With r2SCAN, we obtain for diffusion of the interstitial H along the Σ5 (210)[001] symmetric tilt grain boundary in CsCl-type NiAl (remark: not checked against measurements) an energy of the defect at the boundary minus that of the same defect in bulk NiAl of -0.69 eV.